According to r²SCAN+rVV10, UBi [R-3m, #166] has a permittivity at 633 nm (ε1) of 8.2 and a permittivity at 633 nm (ε2) of 10.

According to DFT (r2SCAN), PdPtIn2 [Fm-3m, #225] has a shear modulus of 31.6 GPa, a Young's modulus of 88.6 GPa, a Poisson ratio of 0.40, a density of 12.6 g/cm³, a hydrostatic bulk modulus of 148 GPa and a universal anisotropy index of 2.6.

According to r²SCAN+rVV10, (S8)3(PBr3) [R3m] has a field gradient Vzz (P) of -9.22 ×10²¹ V/m², a field gradient's asymmetry (P) of 0.00, a field gradient Vzz (Br) of 58.6 ×10²¹ V/m², a field gradient's asymmetry (Br) of 0.04, a quadrupole coupling size (Br) of 437 MHz and a highest NQR line (Br) of 219 MHz.

According to r²SCAN+rVV10 shifted to the HSE06 gap, TlScGeI6 [P312, #149] has a refractive index at long wavelengths of 2.37, an electronic permittivity of 5.62, a refractive index at 589 nm of 2.58, a birefringence at long wavelengths of 0.069, a birefringence at 589 nm of 0.128 and a Abbe number of 7.0.

According to DFT (r2SCAN), LiScCr2O8 [I-4m2, #119] has a distance to the next valence band of 0.16 eV.

At the r²SCAN+rVV10 shifted to the HSE06 gap level, C14H16O3S [P-1, #2] shows a refractive index at long wavelengths of 1.73, an electronic permittivity of 3.00, a refractive index at 589 nm of 1.77, a birefringence at long wavelengths of 0.276, a birefringence at 589 nm of 0.322 and a Abbe number of 24.

At the DFT (r2SCAN) level, RbZnRhF6 [Imma, #74] shows an electron effective mass of 2.90 electron masses.

At the DFT (r2SCAN) level, BiCu3Se3 [R-3, #148] shows a field gradient Vzz (Bi) of 7.35 ×10²¹ V/m², a field gradient's asymmetry (Bi) of 0.00, a quadrupole coupling size (Bi) of 75.0 MHz, a highest NQR line (Bi) of 12.5 MHz, a field gradient Vzz (Cu) of -2.71 ×10²¹ V/m² and a field gradient's asymmetry (Cu) of 0.90.

At the r²SCAN+rVV10 level, TlNpBr6 [C2/m, #12] shows a sizes of spin moments (with spin-orbit coupling, Np) of 2.18 μB.

At the DFT (r2SCAN) level, Ce2PuS6 [Immm] shows a nearest neighbours (Pu–S) of 2.80 Å and a nearest neighbours (Ce–S) of 2.84 Å.

According to DFT (r2SCAN), Ca5Cu2Ag [I4/mcm, #140] has an interband ε2 (0.5 eV) of 68, an interband ε2 (0.75 eV) of 56, an interband ε2 (1 eV) of 37, an interband ε2 (1.25 eV) of 23, an interband ε2 (1.5 eV) of 14 and an interband ε2 (2 eV) of 6.7.

At the DFT (r2SCAN) level, CoCuZnGa [P4mm, #99] shows a calculated band gap of 0.00 eV.

At the DFT (r2SCAN) level, In4Ga4Sn [I4/mmm, #139] shows an absorption of a small sphere in water (400 to 700 nm) of 3.3 μm²/μm³ and an absorption of a small sphere in water (700 to 1350 nm) of 1.1 μm²/μm³.

According to DFT (r2SCAN), Pt2Sn [I4/mmm, #139] has a mean Bader charge (Pt) of -0.58 e and a mean Bader charge (Sn) of 1.15 e.

According to DFT (r2SCAN), 99Ru Mössbauer spectroscopy of La2Ru2B2C [C2/m, #12] has an isomer shift against Ru metal (Ru) of 0.07 mm/s, a quadrupole coupling (Ru) of 0.39 mm/s, a field gradient Vzz (Ru) of 5.00 ×10²¹ V/m² and a field gradient's asymmetry (Ru) of 0.91.

At the r²SCAN+rVV10 level, Bi3GeS6 [Cmc21] shows an electrons per atom (filled shells, S 3p) of 4.6 and a band centre from the Fermi level (filled shells, S 3p) of -4.09 eV.